We ran rev-vdW-DF2 on an ordered monolayer of the phosphonic acid C12H24F3O3P (R-PO(OH)2 → RPO3H* + H*, R = 12,12,12-trifluorododecyl, H* on a surface anion) on clean rutile SnO₂ (110) surface (4.66 molecules per nm², 2 per cell) (remark: this kind of calculation missed its lab check; sensitive to the slab's thickness; not every molecule is bonded to the surface) and found that its SAM thickness (uncoated surface's top atom to molecules' top atom, H atoms excluded) is 16.0 Å.
When an ordered monolayer of the amine C6H7N (R-NH2 → RNH2*, R = phenyl) on (110) face of bare tantalum (3.72 molecules per nm², 2 per cell) is calculated with rev-vdW-DF2 (remark: this kind of calculation missed its lab check; a ring has leant over, and binds through its carbons), the SAM thickness (uncoated surface's top atom to molecules' top atom, H atoms excluded) is 4.4 Å.
When an ordered monolayer of the alkyne C6H10 (Si-H* + R-C≡CH → Si-CH=CHR*, R = butyl) on Si(110) with every atop Si site capped by one H atom (4.79 molecules per nm², 2 per cell) is calculated with rev-vdW-DF2 (remark: this kind of calculation missed its lab check), the SAM thickness (uncoated surface's top atom to molecules' top atom, H atoms excluded) is 7.4 Å.
When an ordered monolayer of the silanetriol C11H27NO3Si (O-H* + R-Si(OH)3 → O-Si(OH)2R* + H2O, R = 11-aminoundecyl) on hydroxylated (0001) surface of α-quartz SiO₂ (geminal silanols, 9.7 OH/nm²) (4.87 molecules per nm², 1 per cell) is calculated with rev-vdW-DF2 (remark: this kind of calculation missed its lab check; the silanes aren't cross-linked; includes a rearrangement of the surface), the SAM thickness (uncoated surface's top atom to molecules' top atom, H atoms excluded) is 14.7 Å.
We ran rev-vdW-DF2 on an ordered monolayer of the thiol C4H10S (R-SH → RS* + ½ H2, R = butyl) on (111) face of bare palladium (3.81 molecules per nm², 1 per cell) (remark: this kind of calculation missed its lab check; r2SCAN+rVV10's magnetism here may be an artefact) and found that its SAM thickness (uncoated surface's top atom to molecules' top atom, H atoms excluded) is 5.2 Å.
We ran rev-vdW-DF2 on an ordered monolayer of the phosphonic acid C6H7O3P (R-PO(OH)2 → RPO3* + H2, R = phenyl) on (111) face of bare nickel (3.21 molecules per nm², 1 per cell) (remark: this kind of calculation missed its lab check) and found that its SAM thickness (uncoated surface's top atom to molecules' top atom, H atoms excluded) is 6.8 Å.
When an ordered monolayer of the phosphonic acid C12H11O3P (R-PO(OH)2 → RPO3H* + ½ H2, R = biphenyl-4-yl) on bare Ir(111) (3.93 molecules per nm², 2 per cell) is calculated with rev-vdW-DF2 (remark: this kind of calculation missed its lab check), the SAM thickness (uncoated surface's top atom to molecules' top atom, H atoms excluded) is 10.4 Å.
We ran rev-vdW-DF2 on an ordered monolayer of the thiol C6HF5S (R-SH → RS* + ½ H2, R = pentafluorophenyl) on bare NiAl(110) (2.89 molecules per nm², 1 per cell) (remark: this kind of calculation missed its lab check) and found that its SAM thickness (uncoated surface's top atom to molecules' top atom, H atoms excluded) is 5.9 Å.
We ran rev-vdW-DF2 on an ordered monolayer of the phosphonic acid C11H26NO3P (R-PO(OH)2 → RPO3H* + H*, R = 11-aminoundecyl, H* on a surface anion) on pristine AlN(101̄0) (2.59 molecules per nm², 2 per cell) (remark: this kind of calculation missed its lab check; protons moved, so the layer isn't quite the equation's product) and found that its SAM thickness (uncoated surface's top atom to molecules' top atom, H atoms excluded) is 9.6 Å.
When an ordered monolayer of the carboxylic acid C12H25NO2 (R-COOH → RCOO* + ½ H2, R = 11-aminoundecyl) on (111) face of bare gold (4.58 molecules per nm², 1 per cell) is calculated with rev-vdW-DF2 (remark: this kind of calculation missed its lab check; without the herringbone reconstruction), the SAM thickness (uncoated surface's top atom to molecules' top atom, H atoms excluded) is 14.9 Å.
When an ordered monolayer of the thiol C18H38S (R-SH → RS* + H*, R = octadecyl, H* on a surface anion) on bare α-Al2O3(0001) (5.11 molecules per nm², 1 per cell) is calculated with rev-vdW-DF2 (remark: this kind of calculation missed its lab check), the SAM thickness (uncoated surface's top atom to molecules' top atom, H atoms excluded) is 22.3 Å.
We ran rev-vdW-DF2 on an ordered monolayer of the thiol C12H26S (R-SH → RS* + ½ H2, R = dodecyl) on (0001) face of bare titanium (5.39 molecules per nm², 2 per cell) (remark: this kind of calculation missed its lab check; r2SCAN+rVV10's magnetism here may be an artefact; without spin, though the layer may be magnetic) and found that its SAM thickness (uncoated surface's top atom to molecules' top atom, H atoms excluded) is 15.4 Å.
We ran rev-vdW-DF2 on an ordered monolayer of the phosphonic acid C11H25O3P (R-PO(OH)2 → RPO3H* + ½ H2, R = undecyl) on (111) face of bare silver (3.97 molecules per nm², 2 per cell) (remark: this kind of calculation missed its lab check) and found that its SAM thickness (uncoated surface's top atom to molecules' top atom, H atoms excluded) is 13.4 Å.
When an ordered monolayer of C6H6O (R-OH → RO* + H*, R = phenyl, H* on a surface anion) on uncoated hexagonal La₂O₃ (0001) (4.99 molecules per nm², 2 per cell) is calculated with rev-vdW-DF2 (remark: this kind of calculation missed its lab check; includes a rearrangement of the surface), the SAM thickness (uncoated surface's top atom to molecules' top atom, H atoms excluded) is 5.0 Å.
We ran rev-vdW-DF2 on an ordered monolayer of C6H6O (R-OH → RO* + ½ H2, R = phenyl) on bare Al(111) (3.63 molecules per nm², 1 per cell) (remark: this kind of calculation missed its lab check) and found that its SAM thickness (uncoated surface's top atom to molecules' top atom, H atoms excluded) is 4.9 Å.
When an ordered monolayer of the phosphonic acid C12H27O3P (R-PO(OH)2 → RPO3H* + ½ H2, R = dodecyl) on bare WC(0001), ending in W (3.9 molecules per nm², 2 per cell) is calculated with rev-vdW-DF2 (remark: this kind of calculation missed its lab check), the SAM thickness (uncoated surface's top atom to molecules' top atom, H atoms excluded) is 14.0 Å.